DFT results

Within r²SCAN, Ag2Hg2SiSe2S3 [C2] is found to have a formation enthalpy of -0.34 eV atom⁻¹. Ba1 Be4 N4 Sr1 [No. 125] was studied in HSE06, where its formation enthalpy equals -1.07 eV atom⁻¹. Be1 Ge1 K2 Te4 [No. 121] was studied in r²SCAN+rVV10, where its formation enthalpy equals -0.67 eV atom⁻¹. Within r²SCAN+rVV10, Rb4 Te5 Zn1 [No. 72] is found to have a formation enthalpy of -0.89 eV atom⁻¹.